First-principles data

| formula | case | functional | ε_⊥ (normal to the (0001) plane) [%] |
|---|---|---|---|
| wurtzite AlSb | +0.8% biaxial strain in the (0001) plane | PBEsol | -0.391 |